First-principles data

| Compound | Space group | Method | Mean density of states in a window of roughly ±0.4 eV centred on E_F [states/eV per atom] |
|---|---|---|---|
| Hf3Zr2Se7Te3 | P3m1 | r2SCAN+SOC | 0.206 |
| Sn3PtS5Te3 | Cm | GGA-PBEsol | 0.228 |